compound	symmetry	case	theory	mean O 1s core-level binding energy from HSE06 core-hole calculations [eV]
rhombohedral Al6Ca6Ga6Hf6La6O48SbSc	R-3, no. 148	-	HSE06, with a core hole and no reference	528.79
hexagonal O9Sn3W2	P6_3/m, no. 176	element: O	HSE06, with a core hole and no reference	528.02
rhombohedral Ga12La3O48SbSc7Y9	R3, no. 146	element: O	HSE06, with a core hole and no reference	528.86
trigonal In3O6Ta	P312, no. 149	element: O	HSE06, with a core hole and no reference	527.49